First-principles data

| Crystal | Symmetry | Method | Result |
|---|---|---|---|
| monoclinic zirconium tantalum carbide (Zr2TaC2) | C2/c | r²SCAN | C11 408 GPa; C12 89.4 GPa; C13 125 GPa; C22 311 GPa; C23 95.0 GPa; C33 392 GPa |
| orthorhombic La-Rh-Ga compound LaRh2Ga | Pmmn | r²SCAN | C44 21.8 GPa; C55 21.1 GPa; C66 34.2 GPa |